PBE gives Hg2SSe in R-3m (remark: doubtful) a formation energy of 0.01 eV/atom.

optB88-vdW predicts that GeSSe in P3m1 has a bulk modulus of 38 GPa.

r2SCAN0 predicts that Rb6AuCuO2 in P-6m2 has a calculated smallest direct gap of 2.955 eV.

PBEsol gives SbVC₂ in P6₃mc a density of states within about 0.2 eV of the Fermi level of 0.562 states/eV per atom.

PET-OMat-S (machine-learned potential) gives Ge₃C in P2/m a bulk modulus of 69 GPa.

PBEsol gives TiMoN2 in P4/mmm (remark: without LO-TO splitting) a highest zone-center phonon frequency of 519 cm-1.

HSE06@PBE gives SnAl₂GeO₆ in R3 a calculated smallest direct gap of 3.052 eV.

PBE gives WMo₂Si₆ in C222 (-4.5% (001) biaxial strain) a longest distance from Mo to its first shell of neighbours of 2.614 Å and a strain normal to the (001) plane of 3.095 %.